Q: What does r²SCAN give for a neutral V_{Na} center in tetragonal Na₂H₄AlO₄Cl (P4/nmm) (pure-element reservoirs, 48-atom supercell)?
A: The defect formation energy is 5.9 eV.

Q: What does PBEsol give for a neutral Cd vacancy (site 4 of 6) in Cd6S4SeTe (P3m1) (36-atom cell, from the pure elements)?
A: The defect formation energy is 3.0 eV.

Task: estimate the r²SCAN result for a neutral Seᵢ center in rhombohedral ordered Cd₀.₆₂₅Zn₀.₃₇₅Se₀.₂₅Te₀.₇₅ (R3m) (pure-element reservoirs, 48-atom supercell).
Answer: defect formation energy 0.8 eV

Q: What does r²SCAN give for a neutral As_{N} center in orthorhombic Mn₂CaNAs (Cmcm) (pure-element reservoirs, 30-atom supercell)?
A: The defect formation energy is 1.3 eV.